Formula  Symmetry  Functional  Result
W(110) on Zr-ended SrZrO3(101) (orthorhombic perovskite structure)  -  r2SCAN+rVV10 with HSE06 band edges  n-type SBH 1.59 eV
GaAs/Al0.1875Ga0.8125As0.9375Sb0.0625 on AlAs0.875P0.125(001)  -  HSE06 with spin–orbit coupling  conduction band offset of the second layer with respect to the first layer 0.107 eV; valence band offset of the first layer with respect to the second layer -0.00971 eV; computed bandgap of the first layer 1.31 eV; computed bandgap of the second layer 1.41 eV
Hf5N2  C2/c  DFT-r2SCAN  bulk modulus K 174 GPa
Ta(110) on HfN(001) (rock salt structure)  -  r2SCAN+rVV10  ideal work of separation 3.31 J/m^2; effective work of adhesion min(W_sep, 2γ_metal) 3.31 J/m^2; equilibrium contact angle 81.0 degrees; interface distance d_int 2.23 Å
R32 Ga7Te10(01-12) on Fm-3m PbS(110)  -  r2SCAN+rVV10 with HSE06 band edges  valence band offset of the film with respect to the substrate 0.0859 eV; conduction band offset of the film with respect to the substrate 1.13 eV
F-43m TiCoSb(110) on R-3m B(11-20)  -  r2SCAN+rVV10  ideal work of separation 2.63 J/m^2; shortest distance across the interface 1.98 Å; dipole-induced potential shift at the interface -0.0933 eV
tetragonal ScCu2Zn4  I4/mmm  r2SCAN+rVV10  work of adhesion W_ad on MgO(001) (r2SCAN+rVV10) 0.73 J/m^2; adhesion-to-cohesion ratio for contact with MgO(001) at the r²SCAN-rVV10 level 0.25
interface of In0.1875Al0.8125As0.8125Sb0.1875 with In0.25Al0.25Ga0.5P0.5625Sb0.4375 on a (001) InP substrate  -  HSE06 with spin–orbit coupling  conduction band offset of the second layer with respect to the first layer -0.0263 eV; valence band offset of the first layer with respect to the second layer -0.361 eV; computed bandgap of the first layer 1.69 eV; computed bandgap of the second layer 1.30 eV